According to RPBE//rev-vdW-DF2, the Ru(chd)(CO)3* → Ru(cyclo[CH2CHCHCHCHCH])(CO)3* + H* step on Ru(10-15) with 5.9 CO per 100 Å² preadsorbed (1.69 nm² cell, chd: 1,3-cyclohexadiene) (remark: the barrier may be far too high, as the path may not begin at the reactant's lowest pose; the clean surface was searched harder than the layer; it binds differently on the clean surface; the clean surface's cell may differ in width) has an energy of the transition state less that on the clean surface, both relative to the gas of 1.94 eV.

According to r2SCAN+rVV10//rev-vdW-DF2, the elementary step HCOOH* → HCOO* + H* on (CH3)3CN-covered Mo(321) with 3.0 preadsorbed (CH3)3CN per nm² (periodic surface cell of 1.67 square nanometres) (remark: the same calculation in rev-vdW-DF2 missed its lab check on clean surfaces' barriers; the layer has a lower arrangement that the search missed; counts from the reactant's rearranged layer; the search may have missed a lower arrangement of the layer; the clean surface's cell may differ in width) has an energy of the transition state less that on the clean surface, both relative to the gas of 0.18 eV.